HISS gives a self-trapped hole center in the peroxide configuration (q = +2) in amorphous In-Ga-Zn oxide (1:3:2 cation ratio) (on atoms within a few Å of an O site at the top of the valence band, originally bonded to Ga at 1.84 Å, Ga at 1.86 Å, Zn at 1.97 Å) (remark: a learned potential made the glass; not checked against measurements, and a related check on crystals missed; a single hole may be bound too weakly; one site in one model) an effective U of the defect of -0.50 eV. B3LYP-D4/C-PCM gives the second intermediate in the aqueous cleavage of the Hf-O bond of Hf(OH)3-OAl(OH)2(H2O) (a cluster model of doped or mixed HfO2) by HF2⁻ (3 further explicit waters, etchant at 1 mol/L, a path on which the metal first binds the new group; at this point: with the bond whole and a new group other than water on the metal) a r(Hf–O_leaving) of 2.182 Å. r2SCAN with spin–orbit coupling + Boltzmann transport with a constant mean free path predicts that Td-niobium iridium tetratelluride (r2SCAN structure, axes a < b < c) (remark: the same calculation in r2SCAN missed its lab check; without dispersion, so weakly bound layers or chains may lie too far apart; its Fermi surface is small, so slight doping could change this greatly; so anisotropic that a polycrystal's value can lie far from the mean) has an apparent carrier density 1/(e·abs(⟨R$_H$⟩)) at 295 K of 0.153 ×10²² cm⁻³ and a μ$_{Hall}$/ℓ (T = 295 K, MFP ℓ in nm) of 2.09 cm² V⁻¹ s⁻¹. HSE06 (partly with r2SCAN force constants) + T-matrix and Boltzmann transport gives fluorine substituting for phosphorus in c-boron monophosphide (neutral, F relaxed off the site, 1e20 defects/cm³) (remark: the same calculation in r2SCAN missed its lab check; from a small supercell, whose images affect the defect strongly) an average rate of phonon scattering by defects at 1.5 THz from bond-stiffness changes alone of 0.31 ns⁻¹, an average rate of phonon scattering by defects at 2 THz from bond-stiffness changes alone of 1.3 ns⁻¹, an average rate of phonon scattering by defects at 3 THz from bond-stiffness changes alone of 120 ns⁻¹, an average rate of phonon scattering by defects at 4 THz from bond-stiffness changes alone of 43 ns⁻¹, an average rate of phonon scattering by defects at 6 THz from bond-stiffness changes alone of 140 ns⁻¹ and an average rate of phonon scattering by defects at 8 THz from bond-stiffness changes alone of 130 ns⁻¹. HSE06 + transition-state theory with r2SCAN prefactors gives V_O in a-Ga-Zn-O (Ga:Zn = 5:1) (174-atom sample no. 1) (remark: a learned potential made the glass; not checked against measurements; corrected for the glass's own relaxation; a lower path may be missing) a common logarithm of the defect's diffusion coefficient in cm² s⁻¹, charge state +2, 100 °C of -27.6, a common logarithm of the defect's diffusion coefficient in cm² s⁻¹, charge state +2, 200 °C of -22.1, a common logarithm of the defect's diffusion coefficient in cm² s⁻¹, charge state +2, 300 °C of -18.5 and a common logarithm of the defect's diffusion coefficient in cm² s⁻¹, charge state +2, 400 °C of -16.1. DFT (r2SCAN) gives a Zn atom (bonded to 3 O; to 4 O without the defect; 2.58 Å from the defect) at an O vacancy (charge 0; the missing O was bonded to 2 In and 2 Zn; nearest metals In at 2.0 Å, In at 2.2 Å, Zn at 2.6 Å, Zn at 3.1 Å and In at 3.7 Å) in amorphous In-Ga-Zn oxide (In:Ga:Zn = 2:1:2) (remark: not checked against measurements; a learned potential made the glass; it may ionize in a larger cell; with the core hole its sign may differ) a Zn 1s XPS binding energy shift (initial-state approximation) referenced to the mean of all Zn sites in the defect-free film of 0.79 eV and an initial-state contribution to the Zn 1s binding energy shift, referenced to the same atom with no defect present of 0.74 eV. PBEsol + Boltzmann transport with a constant mean free path predicts that Ba$_2$Nb$_5$O$_9$ (P4/mmm) (r2SCAN structure) (remark: the same calculation in r2SCAN missed its lab check; so anisotropic that a polycrystal's value can lie far from the mean) has an apparent carrier density 1/(e·abs(⟨R$_H$⟩)) at 295 K of 1.76 ×10²² cm⁻³ and a μ$_{Hall}$/ℓ (T = 295 K, MFP ℓ in nm) of 1.25 cm² V⁻¹ s⁻¹. HSE06 ΔSCF on r2SCAN+rVV10 geometries gives an S atom (bonded to O and 2 Cl) of intact adsorbed SOCl2 on clean Si(100)-p(2×2) with buckled dimers (coverage 0.85 per nm²) (remark: not checked against measurements; at best metastable, as a reacted form is lower; a bond of the surface opens; less sure, as electrons probably drifted into a level that the hole pulls down) a S 2p3/2 core-level shift relative to S bonded to O and 2 Cl in gas-phase SOCl$_2$ of -6.04 eV. PBEsol + Kubo-Greenwood gives randomly located carbon vacancy defects (V_C) in tungsten monocarbide (P$\bar{6}$m2) (2.9 per 100 lattice sites, or 6% of the C sites, atoms at rest, averaged over directions) (remark: not checked against measurements; over 15% unsure, as the sampled cells differ; the extrapolation to zero broadening is over 20% unsure) a residual electrical resistivity of 60.4 micro-ohm cm and a residual electrical resistivity normalized by defect concentration of 21 μΩ cm per % of sites. RPBE on rescaled r2SCAN geometries gives a hydrogen interstitial defect in osmium (P6$_3$/mmc) (under 1 bar of H2, if no compound forms) a common logarithm of the equilibrium H-to-host atom ratio in solid solution at 100 °C of -17.1, a common logarithm of the equilibrium H-to-host atom ratio in solid solution at 400 °C of -11.0 and a common logarithm of the equilibrium H-to-host atom ratio in solid solution at 800 °C of -8.1. CCSD(T)//ωB97X-D3(BJ) gives the electron-induced dipolar dissociation of gaseous CH$_3$CF$_2$CH$_3$ into CH$_3$CF$_2$⁺ and CH$_3$⁻ (parent molecule: 2,2-difluoropropane) (remark: not checked against measurements) a thermodynamic energy threshold E$_{thr}$ at 0 K of 11.79 eV. scalar-relativistic PBE0 predicts that an isolated pair of neutral Ne and Rb atoms (lowest electronic state found, relative to the separate atoms) (remark: not checked against measurements) has a pair interaction energy at an interatomic distance of 1.8 Å of 3.751 eV, a pair interaction energy at an interatomic distance of 2 Å of 1.736 eV, a pair interaction energy at an interatomic distance of 2.2 Å of 0.805 eV, a pair interaction energy at an interatomic distance of 2.4 Å of 0.383 eV, a pair interaction energy at an interatomic distance of 2.6 Å of 0.192 eV and a pair interaction energy at an interatomic distance of 2.8 Å of 0.105 eV.